formula  space group  functional  remark  result
Na2FeCl4  Pbam  HSE06  -  calculated least direct gap 4.08 eV
Sr2CuAuP2  P-6m2  HSE06  -  calculated least direct gap 0.35 eV; calculated band gap with spin-orbit coupling 0.00 eV
KHo(CO3)2  C2/c  HSE06  4f levels left out  calculated least direct gap 6.28 eV
NaEuP3O9  P-1  r²SCAN  -  calculated least direct gap 0.75 eV
TlB3O5  C2/c  HSE06  -  calculated least direct gap 4.71 eV; calculated band gap with spin-orbit coupling 4.46 eV; calculated least direct gap with spin-orbit coupling 4.46 eV
Cs2DyErSe4  P-3m1  r2SCAN+rVV10  4f levels left out  calculated least direct gap 2.89 eV
K2TlGaI4  P2/m  HSE06  -  calculated least direct gap 3.58 eV; calculated band gap with spin-orbit coupling 3.36 eV; calculated least direct gap with spin-orbit coupling 3.36 eV
C14H14CdN2O5S2  C2/c  HSE06  -  calculated least direct gap 4.16 eV; calculated band gap with spin-orbit coupling 4.16 eV